Calculations on an O vacancy with added 2 H near the interface of amorphous Al2O3 on amorphous InGaZnO4 (5.1 Å into the amorphous Al2O3 from interface 2) with HSE06 (remark: one site in one model; shallow levels aren't counted; the passivant doesn't stay bonded at the defect; includes a wider rearrangement of the stack) yield a lowest-formation-energy charge state across the whole amorphous InGaZnO4 band gap of 4 e.